Simulation summary

Calculations on the gas-phase oxidative addition Rh(CH2CHCH2)(CO) + Si2H6 → Rh(CH2CHCH2)(SiH3)2(CO) with transition-state theory with Eckart tunneling on ωB97M-V//ωB97X-D3(BJ) (remark: this method missed its lab check on rates; in ωB97M-V at 300 °C it's limited by collisions, so only an upper bound; overstated, as the saddle lies below the reactants; may be far slower at low pressure) yield a log10 of the reaction probability per collision (100 °C, high-pressure limit) of 0.0, a log10 of the reaction probability per collision (200 °C, high-pressure limit) of 0.0, a log10 of the reaction probability per collision (300 °C, high-pressure limit) of 0.0 and a log10 of the reaction probability per collision (400 °C, high-pressure limit) of 0.0.
With transition-state theory on r2SCAN+rVV10, we obtain for the reaction F* + SiMe3* → SiMe3F (ligand's removal by a reducing agent's fragment; following SiMe3F → SiMe3* + F*; the grafted Si is bonded to three Mo of the surface) on pristine Mo(110) surface (1.12 nm² supercell) (remark: not checked against measurements) a log10 of the rate constant of crossing the barrier in s⁻¹ (100 °C) of -6.0, a log10 of the rate constant of crossing the barrier in s⁻¹ (200 °C) of -2.1, a log10 of the rate constant of crossing the barrier in s⁻¹ (300 °C) of 0.4 and a log10 of the rate constant of crossing the barrier in s⁻¹ (400 °C) of 2.2.
Calculations on the oxygen vacancy (V_O) in hafnium oxide (Pca2_1, No. 29) (4-fold Hf-coordinated O site, mean distance 2.18 Å, total magnetic moment 1 μB for q = -1 and 0 μB for q = -2) with HSE06 (remark: such energies were too low in their lab check) yield a vertical photoionization energy (electron release from charge -2) of 1.35 eV and a vertical emission energy if radiative (hole capture at charge -2) of 4.73 eV.
Calculations on an excess Na atom in BPSG with B:P:Si = 3:2:14 (defect charge +1, ensemble average over cells) with r2SCAN (remark: the glass is a bond-switching model) yield a Bader charge of Na (at the start of migration) of 0.92 e, a net spin moment (at the start of migration) of 0 μB, a distance from Na to its nearest atom (at the start of migration) of 2.23 Å and a strain energy of the glass (at the start of migration) of 0.32 eV.
With harmonic transition-state theory on optB88-vdW//rev-vdW-DF2, we obtain for the reaction Ti(N(CH3)2)2(NH2)(Cp)* → Ti(N(CH3)2)2Cp(NH)* + H* on N/Ti-terminated TiN(100) (remark: the same calculation in rev-vdW-DF2 missed its lab check on barriers) a log10 of the forward rate constant in s⁻¹ (200 °C) of 1.7, a log10 of the forward rate constant in s⁻¹ (300 °C) of 3.7, a log10 of the forward rate constant in s⁻¹ (400 °C) of 5.0 and a log10 of the backward rate constant in s⁻¹ (300 °C, per site at unit coverages) of 4.9.
Calculations on Y-substituted m-phase Hf0.5Zr0.5O2 (P21/c) with an Y cation fraction of 6.25% and a compensating O-vacancy fraction of 1.56% (epitaxially strained to the (001) plane of the polar phase at -2% biaxial strain, in its own lowest-energy orientation, single Hf15Zr15Y2O63 SQS) with PBEsol (remark: not checked against measurements) yield a shortest edge of the pseudocubic cell of 4.949 Å, a middle edge of the pseudocubic cell of 5.148 Å and a longest edge of the pseudocubic cell of 5.388 Å.
Calculations on Al on Si's site next to As on Si's site in alpha-quartz SiO2 (P3221) (charge -1, spin 1/2, about C1 symmetry, nucleus: O with 1 Si at 1.61 Å and 1 As at 1.85 Å, 1.85 Å from the atom with the most spin) with DD-PBE0 on HSE06 geometries (remark: this charge is never the stable one) yield an isotropic ¹⁷O hyperfine coupling a of -149 MHz, an axial ¹⁷O hyperfine coupling b (A∥ = a + 2b) of -37.6 MHz, a quadrupole coupling eQVzz/h of ¹⁷O of -5.78 MHz and a net spin on the atom (in its Voronoi cell) of 0.219 electrons.
Calculations on Bi on Al's site in α-Al2O3 (R-3c) (in its lowest form at each charge) with DD-r2SCAN (remark: not checked against measurements) yield a transition level above valence band (+2/+1) of 3.67 eV, a pressure coefficient of the transition level's height above the valence band (+2/+1) of 8 meV/GPa and a pressure coefficient of the transition level's depth below the conduction band (+2/+1) of 42 meV/GPa.